Computed values

1. freestanding (110)-oriented rutile TiO2 (P42/mnm) film 6 cation layers thick, 1 La_Ti and 1 H_i in a bare 2×1 cell of 38 Å², dopants in the first subsurface cation layer: r2SCAN on r2SCAN+rVV10 geometries (remark: the same calculation in r2SCAN+rVV10 missed its lab check) segregation energy relative to the film center (negative if favorable) -0.629 eV per La
2. m-ZrO2 (-111) slab in vacuum (P21/c, 6 cation layers), no adsorbates, 1 La substituting for Zr and 1 F substituting for O per 44 Å² supercell, dopants in the second cation plane: LDA on r2SCAN+rVV10 geometries (remark: the same calculation in r2SCAN+rVV10 missed its lab check) segregation energy relative to the film center (negative if favorable) -0.078 eV per La